Computed values

Al$_{0.67}$Sc$_{0.33}$N (wurtzite, anion-site occupancy: C 4.17%, O 4.17%), cell and ions relaxed to zero stress, single Al$_{32}$Sc$_{16}$C$_2$N$_{44}$O$_2$ SQS cell | r2SCAN+rVV10 | average AIM (Bader) charge of Al 2.49 e | average AIM (Bader) charge of Sc 1.89 e | average AIM (Bader) charge of N -2.29 e | average AIM (Bader) charge of O -1.57 e | average AIM (Bader) charge of C -2.93 e
zinc-blende GaAs [F-43m], Ti on Ga's site, in its lowest form at each charge | HSE (remark: a charge isn't stable at this strain) | charge transition level ε(0/-1) relative to the VBM at +2% biaxial strain in the (001) plane, most favorable defect orientation 1.018 eV